First-principles data

rev-vdW-DF2 run on CH2N at Al-terminated ZrAl3(110) (D0₂₃ phase) finished: shortest C-Zr distance (adsorbate C, surface Zr) = 2.54 Å, shortest N-Al distance (adsorbate N, surface Al) = 1.90 Å, shortest N-Zr distance (adsorbate N, surface Zr) = 2.37 Å, C–H bond distance in the adsorbate = 1.10 Å, C–N bond distance in the adsorbate = 1.40 Å
r²SCAN+rVV10 run on CF2 on hydroxylated monoclinic ZrO2(001) with 7.5 bridging OH per nm², associative (non-dissociative) adsorption at 0.93 nm⁻² (remark: at best metastable, as a reacted form is lower in r2SCAN+rVV10) finished: shortest adsorbate–surface C–Zr distance = 2.26 Å, shortest adsorbate–surface C–O distance = 1.39 Å, shortest H···F hydrogen-bond distance (surface O-H donor) = 1.67 Å, largest C-F bond length change upon adsorption = 0.096 Å